First-principles data

La2Au4Zn3Ge in P-4m2 by DFT-r2SCAN => La 5d orbital occupancy per atom 2.3, occupied La 5d band center relative to the Fermi level -2.53 eV, La 4f orbital occupancy per atom 0.2, occupied La 4f band center relative to the Fermi level -1.91 eV, Au 5d orbital occupancy per atom 9.7, occupied Au 5d band center relative to the Fermi level -5.05 eV
RbKRu2S4 in C2 by r2SCAN+rVV10 => S 3p orbital occupancy per atom 4.6, DOS-weighted average of E − E_VBM over occupied S 3p states -3.96 eV
Hf2Ru5GeB2 in P4/mbm by DFT-r2SCAN => Hf 5d orbital occupancy per atom 2.8, occupied Hf 5d band center relative to the Fermi level -2.84 eV, Ru 4d orbital occupancy per atom 7.3, occupied Ru 4d band center relative to the Fermi level -2.67 eV, Ge 4s orbital occupancy per atom 1.2, occupied Ge 4s band center relative to the Fermi level -9.70 eV
Cu2NiGaS4 in I-42m by DFT-r2SCAN => Cu 3d orbital occupancy per atom 9.6, occupied Cu 3d band center relative to the Fermi level -2.31 eV, Ni 3d orbital occupancy per atom 8.5, occupied Ni 3d band center relative to the Fermi level -2.67 eV, Ga 4s orbital occupancy per atom 1.0, occupied Ga 4s band center relative to the Fermi level -8.41 eV
La3Cu2In7 in Cmmm by DFT-r2SCAN => In 5s orbital occupancy per atom 1.1, occupied In 5s band center relative to the Fermi level -5.41 eV, In 5p orbital occupancy per atom 2.1, occupied In 5p band center relative to the Fermi level -2.27 eV
Ti2NbGe in P4/mmm by DFT-r2SCAN => Ge 4p orbital occupancy per atom 3.1, occupied Ge 4p band center relative to the Fermi level -3.00 eV
YNi2As2 in I4/mmm by DFT-r2SCAN => As 4p orbital occupancy per atom 3.7, occupied As 4p band center relative to the Fermi level -4.97 eV
Y4Ni2SnGe4 in C2/m by DFT-r2SCAN => Sn 5p orbital occupancy per atom 2.7, occupied Sn 5p band center relative to the Fermi level -3.01 eV, Ge 4s orbital occupancy per atom 1.4, occupied Ge 4s band center relative to the Fermi level -9.07 eV, Ge 4p orbital occupancy per atom 3.1, occupied Ge 4p band center relative to the Fermi level -3.09 eV
BiCuP2Se6 in P-31c by r2SCAN+rVV10 => Se 4p orbital occupancy per atom 4.4, DOS-weighted average of E − E_VBM over occupied Se 4p states -3.34 eV
AgCuInF6 in C2/c by r2SCAN+U => Ag 4d orbital occupancy per atom 9.9, DOS-weighted average of E − E_VBM over occupied Ag 4d states -0.73 eV, Cu 3d orbital occupancy per atom 9.1, DOS-weighted average of E − E_VBM over occupied Cu 3d states -4.24 eV, In 5s orbital occupancy per atom 0.4, DOS-weighted average of E − E_VBM over occupied In 5s states -6.72 eV
Na2PbCeSe4 in P2/m by r2SCAN+rVV10 => Se 4p orbital occupancy per atom 4.7, DOS-weighted average of E − E_VBM over occupied Se 4p states -1.93 eV
double perovskite Sr2InSbO6 by DFT-r2SCAN => In 5s orbital occupancy per atom 0.5, DOS-weighted average of E − E_VBM over occupied In 5s states -5.27 eV, In 5p orbital occupancy per atom 0.7, DOS-weighted average of E − E_VBM over occupied In 5p states -3.16 eV, Sb 5s orbital occupancy per atom 0.7, DOS-weighted average of E − E_VBM over occupied Sb 5s states -7.49 eV
ErZn3 in Pnma by DFT-r2SCAN => Er 5d orbital occupancy per atom 2.9, occupied Er 5d band center relative to the Fermi level -2.11 eV, Zn 3d orbital occupancy per atom 9.9, occupied Zn 3d band center relative to the Fermi level -7.36 eV
C12H11NO2S in P-1 by r2SCAN+rVV10 => C 2p orbital occupancy per atom 2.7, DOS-weighted average of E − E_VBM over occupied C 2p states -5.54 eV, H 1s orbital occupancy per atom 0.6, DOS-weighted average of E − E_VBM over occupied H 1s states -5.93 eV, O 2p orbital occupancy per atom 4.1, DOS-weighted average of E − E_VBM over occupied O 2p states -5.27 eV
NbCoRuAl in F-43m by DFT-r2SCAN => Nb 4d orbital occupancy per atom 4.2, occupied Nb 4d band center relative to the Fermi level -3.27 eV, Co 3d orbital occupancy per atom 7.8, occupied Co 3d band center relative to the Fermi level -2.46 eV, Ru 4d orbital occupancy per atom 7.4, occupied Ru 4d band center relative to the Fermi level -2.97 eV
Cs2NaScSb2 in Ibam by r2SCAN+rVV10 => Sb 5p orbital occupancy per atom 4.5, DOS-weighted average of E − E_VBM over occupied Sb 5p states -1.12 eV
AgBiGe2Se6 in C2/c by r2SCAN+rVV10 => Ag 4d orbital occupancy per atom 9.8, DOS-weighted average of E − E_VBM over occupied Ag 4d states -3.49 eV, Bi 6s orbital occupancy per atom 2.0, DOS-weighted average of E − E_VBM over occupied Bi 6s states -10.62 eV, Bi 6p orbital occupancy per atom 2.3, Ge 4s orbital occupancy per atom 1.3
Ca2Ru2Ga2C in C2/m by DFT-r2SCAN => Ru 4d orbital occupancy per atom 7.4, occupied Ru 4d band center relative to the Fermi level -2.45 eV, Ga 4s orbital occupancy per atom 1.3, occupied Ga 4s band center relative to the Fermi level -6.41 eV, Ga 4p orbital occupancy per atom 2.5, occupied Ga 4p band center relative to the Fermi level -2.10 eV
tungsten oxytetrafluoride in I4 by r2SCAN+rVV10 => W 5d orbital occupancy per atom 2.8, DOS-weighted average of E − E_VBM over occupied W 5d states -3.74 eV, O 2p orbital occupancy per atom 4.7, DOS-weighted average of E − E_VBM over occupied O 2p states -1.52 eV, F 2p orbital occupancy per atom 5.4, DOS-weighted average of E − E_VBM over occupied F 2p states -2.05 eV
Nb5W4Mn in P4/mmm by DFT-r2SCAN => Nb 4d orbital occupancy per atom 4.3, occupied Nb 4d band center relative to the Fermi level -2.19 eV, W 5d orbital occupancy per atom 4.9, occupied W 5d band center relative to the Fermi level -2.06 eV, Mn 3d orbital occupancy per atom 5.7, occupied Mn 3d band center relative to the Fermi level -2.06 eV
PtAuSn4 in P4/mmm by DFT-r2SCAN => Sn 5p orbital occupancy per atom 2.5, occupied Sn 5p band center relative to the Fermi level -3.94 eV
YFe4Ga8 in I4/mmm by DFT-r2SCAN => Y 4d orbital occupancy per atom 2.3, occupied Y 4d band center relative to the Fermi level -2.76 eV, Fe 3d orbital occupancy per atom 6.8, occupied Fe 3d band center relative to the Fermi level -2.38 eV, Ga 4s orbital occupancy per atom 1.1, occupied Ga 4s band center relative to the Fermi level -6.91 eV
Ca4PuSe5 in I4/mmm by r2SCAN+rVV10 => Pu 6d orbital occupancy per atom 2.1, Pu 5f orbital occupancy per atom 5.7, occupied Pu 5f band center relative to the Fermi level -0.70 eV, Se 4p orbital occupancy per atom 5.2, occupied Se 4p band center relative to the Fermi level -4.04 eV
In4As3S in I-42m by r2SCAN+rVV10 => In 5s orbital occupancy per atom 1.1, occupied In 5s band center relative to the Fermi level -6.96 eV, In 5p orbital occupancy per atom 1.6, As 4s orbital occupancy per atom 1.5, occupied As 4s band center relative to the Fermi level -12.02 eV, As 4p orbital occupancy per atom 3.7
In4Sn3O12 in P1 by DFT-r2SCAN => In 5s orbital occupancy per atom 0.6, DOS-weighted average of E − E_VBM over occupied In 5s states -4.64 eV, In 5p orbital occupancy per atom 0.7, DOS-weighted average of E − E_VBM over occupied In 5p states -2.87 eV, Sn 5s orbital occupancy per atom 0.7, DOS-weighted average of E − E_VBM over occupied Sn 5s states -6.17 eV
TaMo in Cmmm by DFT-r2SCAN => Ta 5d orbital occupancy per atom 4.0, occupied Ta 5d band center relative to the Fermi level -2.03 eV, Mo 4d orbital occupancy per atom 5.2, occupied Mo 4d band center relative to the Fermi level -2.15 eV
YMgPd2Ga2 in P-3m1 by DFT-r2SCAN => Y 4d orbital occupancy per atom 1.9, occupied Y 4d band center relative to the Fermi level -2.35 eV, Pd 4d orbital occupancy per atom 9.3, occupied Pd 4d band center relative to the Fermi level -3.51 eV, Ga 4s orbital occupancy per atom 1.3, occupied Ga 4s band center relative to the Fermi level -6.69 eV
SnNbO4 in Cm by DFT-r2SCAN => O 2p orbital occupancy per atom 4.9, DOS-weighted average of E − E_VBM over occupied O 2p states -4.08 eV
Cs2MgH4 in Pnma by DFT-r2SCAN => Cs 5p orbital occupancy per atom 6.0, DOS-weighted average of E − E_VBM over occupied Cs 5p states -7.39 eV, H 1s orbital occupancy per atom 1.6, DOS-weighted average of E − E_VBM over occupied H 1s states -0.58 eV
Zr4N3 in C2/m by DFT-r2SCAN => Zr 4d orbital occupancy per atom 2.6, occupied Zr 4d band center relative to the Fermi level -3.23 eV, N 2p orbital occupancy per atom 4.1, occupied N 2p band center relative to the Fermi level -5.27 eV
Nb4ZnC2S in P-6m2 by DFT-r2SCAN => Nb 4d orbital occupancy per atom 4.2, occupied Nb 4d band center relative to the Fermi level -3.56 eV, Zn 3d orbital occupancy per atom 9.9, occupied Zn 3d band center relative to the Fermi level -7.00 eV, C 2p orbital occupancy per atom 3.2, occupied C 2p band center relative to the Fermi level -4.85 eV
bismuth dioxide in R3m by DFT-r2SCAN => Bi 6s orbital occupancy per atom 1.5, occupied Bi 6s band center relative to the Fermi level -8.94 eV, Bi 6p orbital occupancy per atom 1.2, occupied Bi 6p band center relative to the Fermi level -4.53 eV, O 2p orbital occupancy per atom 4.9, occupied O 2p band center relative to the Fermi level -3.07 eV